Calculated properties

tetragonal ZrMoO4 (I41/amd) was studied in r2SCAN+rVV10, where its magnetization M equals 0.0 μ_B/atom.